When 6R-tantalum disulfide is calculated with r2SCAN+rVV10, the density is 7.00 g/cm³, the energy above competing phases is 6 meV/atom, the cohesive energy is 6.03 eV/atom and the states at Fermi level is 0.54 per eV per atom. Experiment gives TaS2 (phase not stated) a cohesive energy of 5.87 eV per atom. Experiment gives TaS2 (trigonal) a density of 7.1 g/cm³ (powder, pyknometric). When Cs4TaIn5P8 in #23 is calculated with r2SCAN+rVV10, the density is 4.70 g/cm³, the energy above competing phases is 41 meV/atom and the cohesive energy is 3.47 eV/atom. When YPd3S4 in #223 is calculated with r²SCAN, the density is 6.00 g/cm³, the energy above competing phases is 3 meV/atom, the cohesive energy is 4.58 eV/atom and the states at Fermi level is 0.42 per eV per atom. We ran r2SCAN+U on Cu2Ti6O13 in C2/m and found that its density is 3.85 g/cm³ and its energy above competing phases is 43 meV/atom.